First-principles data

## SrGe(BO3)2 (R-3)
DFT (r2SCAN) results
u_rms of O along c at 298 K: 0.096 angstrom
rms thermal displacement of O atoms normal to the c axis at 298 K: 0.074 angstrom

## NiCr3(SO4)6 (R3, No. 146)
r2SCAN+U results
u_rms of Ni along c at 298 K: 0.085 angstrom
rms thermal displacement of Ni atoms normal to the c axis at 298 K: 0.082 angstrom
u_rms of Cr along c at 298 K: 0.071 angstrom
rms thermal displacement of Cr atoms normal to the c axis at 298 K: 0.072 angstrom
u_rms of S along c at 298 K: 0.079 angstrom
rms thermal displacement of S atoms normal to the c axis at 298 K: 0.073 angstrom

## Ca3Ga3SbSi2O14 (P321, No. 150)
DFT (r2SCAN) results
u_rms of Ca along c at 298 K: 0.097 angstrom
rms thermal displacement of Ca atoms normal to the c axis at 298 K: 0.136 angstrom
u_rms of Ga along c at 298 K: 0.075 angstrom
rms thermal displacement of Ga atoms normal to the c axis at 298 K: 0.082 angstrom
u_rms of Sb along c at 298 K: 0.062 angstrom
rms thermal displacement of Sb atoms normal to the c axis at 298 K: 0.072 angstrom

## AlCmO3 (R-3c, No. 167)
DFT (r2SCAN) results
u_rms of Al along c at 298 K: 0.057 angstrom
rms thermal displacement of Al atoms normal to the c axis at 298 K: 0.057 angstrom
u_rms(Cm) ∥ c at 298 K: 0.073 angstrom
Cm rms vibrational amplitude normal to the c-axis at 298 K: 0.065 angstrom
u_rms of O along c at 298 K: 0.084 angstrom
rms thermal displacement of O atoms normal to the c axis at 298 K: 0.075 angstrom

## Mg3Hf2ZrN6 (C2/m, No. 12)
DFT (r2SCAN) results
u_rms(Zr) along a at 298 K: 0.052 angstrom
rms displacement u_rms of Zr along [010] at T = 298 K: 0.052 angstrom
u_rms of Zr along c at 298 K: 0.061 angstrom
u_rms(N) along a at 298 K: 0.061 angstrom
rms displacement u_rms of N along [010] at T = 298 K: 0.061 angstrom
u_rms of N along c at 298 K: 0.062 angstrom

## Li5Sn2 (R-3m, No. 166)
DFT (r2SCAN) results
u_rms of Li along c at 298 K: 0.160 angstrom
rms thermal displacement of Li atoms normal to the c axis at 298 K: 0.151 angstrom
u_rms of Sn along c at 298 K: 0.101 angstrom
rms thermal displacement of Sn atoms normal to the c axis at 298 K: 0.120 angstrom

## 6H-perovskite Ba3NiIr2O9
r2SCAN+U results
u_rms of Ba along c at 298 K: 0.092 angstrom
rms thermal displacement of Ba atoms normal to the c axis at 298 K: 0.084 angstrom
u_rms of Ni along c at 298 K: 0.072 angstrom
rms thermal displacement of Ni atoms normal to the c axis at 298 K: 0.070 angstrom
u_rms of Ir along c at 298 K: 0.063 angstrom
rms thermal displacement of Ir atoms normal to the c axis at 298 K: 0.061 angstrom

## Ca2P2Se6 (P21/c, No. 14)
DFT (r2SCAN) results
u_rms(Ca) along a at 298 K: 0.131 angstrom
rms displacement u_rms of Ca along [010] at T = 298 K: 0.120 angstrom
u_rms of Ca along c at 298 K: 0.141 angstrom
u_rms(P) along a at 298 K: 0.101 angstrom
rms displacement u_rms of P along [010] at T = 298 K: 0.099 angstrom
u_rms of P along c at 298 K: 0.103 angstrom

## Sr2GdBiO6 (P21/c, No. 14)
DFT (r2SCAN) results
u_rms(Sr) along a at 298 K: 0.088 angstrom
rms displacement u_rms of Sr along [010] at T = 298 K: 0.086 angstrom
u_rms of Sr along c at 298 K: 0.091 angstrom
u_rms(Gd) along a at 298 K: 0.066 angstrom
rms displacement u_rms of Gd along [010] at T = 298 K: 0.065 angstrom
u_rms of Gd along c at 298 K: 0.067 angstrom

## Ca2ZnSbAs (P21/m, No. 11)
r2SCAN+rVV10 results
u_rms(Sb) along a at 298 K: 0.120 angstrom
rms displacement u_rms of Sb along [010] at T = 298 K: 0.093 angstrom
u_rms of Sb along c at 298 K: 0.129 angstrom
u_rms(As) along a at 298 K: 0.111 angstrom
rms displacement u_rms of As along [010] at T = 298 K: 0.099 angstrom
u_rms of As along c at 298 K: 0.120 angstrom

## La2Te4O11 (C2/c, No. 15)
DFT (r2SCAN) results
u_rms(La) along a at 298 K: 0.076 angstrom
rms displacement u_rms of La along [010] at T = 298 K: 0.089 angstrom
u_rms of La along c at 298 K: 0.094 angstrom
u_rms(Te) along a at 298 K: 0.095 angstrom
rms displacement u_rms of Te along [010] at T = 298 K: 0.093 angstrom
u_rms of Te along c at 298 K: 0.093 angstrom

## EuMoO4 (I41/a)
DFT (r2SCAN) results
u_rms of Eu along c at 298 K: 0.079 angstrom
rms thermal displacement of Eu atoms normal to the c axis at 298 K: 0.081 angstrom
u_rms of Mo along c at 298 K: 0.085 angstrom
rms thermal displacement of Mo atoms normal to the c axis at 298 K: 0.071 angstrom
u_rms of O along c at 298 K: 0.100 angstrom
rms thermal displacement of O atoms normal to the c axis at 298 K: 0.100 angstrom

## YSbSe3 (P21/m, No. 11)
r2SCAN+rVV10 results
u_rms(Y) along a at 298 K: 0.100 angstrom
rms displacement u_rms of Y along [010] at T = 298 K: 0.088 angstrom
u_rms of Y along c at 298 K: 0.121 angstrom
u_rms(Sb) along a at 298 K: 0.107 angstrom
rms displacement u_rms of Sb along [010] at T = 298 K: 0.105 angstrom
u_rms of Sb along c at 298 K: 0.127 angstrom

## CdCrF6 (R-3)
r2SCAN+U results
u_rms of Cd along c at 298 K: 0.125 angstrom
rms thermal displacement of Cd atoms normal to the c axis at 298 K: 0.153 angstrom
u_rms of Cr along c at 298 K: 0.105 angstrom
rms thermal displacement of Cr atoms normal to the c axis at 298 K: 0.135 angstrom
u_rms of F along c at 298 K: 0.153 angstrom
rms thermal displacement of F atoms normal to the c axis at 298 K: 0.166 angstrom

## CuCd2GaTe4 (I-42m, No. 121)
r2SCAN+rVV10 results
u_rms of Te along c at 298 K: 0.115 angstrom
rms thermal displacement of Te atoms normal to the c axis at 298 K: 0.117 angstrom

## PbGaO(BO3) (Pnma)
DFT (r2SCAN) results
u_rms(B) along a at 298 K: 0.085 angstrom
rms displacement u_rms of B along [010] at T = 298 K: 0.069 angstrom
u_rms of B along c at 298 K: 0.080 angstrom
u_rms(O) along a at 298 K: 0.102 angstrom
rms displacement u_rms of O along [010] at T = 298 K: 0.071 angstrom
u_rms of O along c at 298 K: 0.088 angstrom